First-principles data

- monoclinic AuTlI4 (No. 12), under 1 GPa pressure: r2SCAN largest I–ligand distance in the first coordination shell 2.652 Å, (V − V0)/V0 -7.471 %
- monoclinic CoI3 (No. 12), +0.8% strain applied along the [010] axis: r2SCAN+rVV10 largest I–ligand distance in the first coordination shell 2.605 Å, mean transverse normal strain -0.208 %